DFT results

Calculations on the reaction O-[C3H9Si]* + Mo(NMe2)4 → O-Mo(NMe2)3* + [C3H9Si]NMe2 (Mo(NMe2)4 = tetrakis(dimethylamido)molybdenum) at a full inhibitor layer of (dimethylamino)trimethylsilane (bound by SiMe3(NMe2) + H* → SiC3H9* + C2H7N; 2.7 per nm²), less one molecule per cell, on amorphous Al$_2$O$_3$ surface with an OH density of 7.2 nm⁻² (A = 1.11 nm² per cell) with r2SCAN+rVV10 (remark: an unconfirmed saddle; one patch of a glass that a learned potential made; the slab has a lower form) yield a reacting Si-N distance at the transition state of 2.45 Å, a reacting Mo-O distance at the transition state of 2.20 Å, a reacting Si-O distance at the transition state of 1.76 Å and a reacting Mo-N distance at the transition state of 2.09 Å.